Compound & Case & Functional & Remark & ΔE_B(Zn 1s, initial state) with respect to the pristine-film Zn average [eV] & Initial-state Zn 1s core-level binding energy shift relative to the same atom in the defect-free structure [eV] \\
\hline
amorphous In-Ga-Zn oxide (In:Ga:Zn = 1:1:4) & Zn atom (bonded to 4 O; 3.90 Å from the defect) at an O vacancy holding one H (charge +1; as H on metal; the missing O was bonded to 2 Ga and 2 Zn; nearest metals Ga at 1.8 Å, Ga at 1.9 Å, Zn at 2.5 Å, Zn at 2.7 Å and Zn at 3.3 Å) & r2SCAN meta-GGA & not checked against measurements; a learned potential made the glass; includes a lasting rearrangement of the glass; without the cell's charged background, about 0.2 eV higher per unit of positive charge; with the core hole its sign may differ & -0.12 & -0.18 \\
Ga-Zn-O in the amorphous phase (Ga:Zn at. ratio 1:5) & Zn atom (bonded to 3 O; to 4 O without the defect; 2.33 Å from the defect) at an O vacancy (charge +2; the missing O was bonded to 2 Ga and 1 Zn; nearest metals Zn at 2.3 Å, Ga at 2.9 Å, Ga at 2.9 Å, Zn at 3.0 Å and Zn at 3.2 Å) & r2SCAN meta-GGA & not checked against measurements; a learned potential made the glass; includes a lasting rearrangement of the glass; without the cell's charged background, about 0.2 eV higher per unit of positive charge; with the core hole its sign may differ & 0.93 & 0.73 \\
Ga-Zn-O in the amorphous phase (Ga:Zn at. ratio 2:1) & Zn atom (bonded to 6 O; 3.92 Å from the defect) at an O vacancy with one H 2.5 Å away (charge -1; as H on metal; the missing O was bonded to 2 Ga and 2 Zn; the metals nearest to the vacant site are Zn at 1.6 Å, Ga at 2.1 Å, Ga at 2.2 Å, Zn at 2.4 Å and Ga at 3.6 Å) & r2SCAN meta-GGA & not checked against measurements; a learned potential made the glass; metals trap two of the electrons; without the cell's charged background, about 0.2 eV higher per unit of positive charge; with the core hole its sign may differ & -0.36 & -0.01 \\
amorphous Ga-Zn oxide (Ga:Zn = 1:1) & Zn atom (bonded to 4 O; to 5 O without the defect; 2.06 Å from the defect) at an O vacancy (charge +2; the missing O was bonded to 2 Ga and 1 Zn; nearest metals Zn at 2.1 Å, Ga at 2.1 Å, Ga at 2.5 Å, Ga at 3.1 Å and Ga at 3.7 Å) & r2SCAN meta-GGA & not checked against measurements; a learned potential made the glass; includes a lasting rearrangement of the glass; without the cell's charged background, about 0.2 eV higher per unit of positive charge; with the core hole its sign may differ & -0.14 & -0.17 \\